Calculated properties

Calculations on tetragonal hafnium germanate (HfGeO₄) in I4₁/a, #88 with r2SCAN yield a hole polaron level depth (ε_pol − E_VBM) of 1.56 eV and a stabilisation energy of the self-trapped hole relative to the delocalised hole of 0.50 eV.

Calculations on DyTaO4 in P2/c with r2SCAN yield a hole polaron level depth (ε_pol − E_VBM) of 1.83 eV and a stabilisation energy of the self-trapped hole relative to the delocalised hole of 0.482 eV.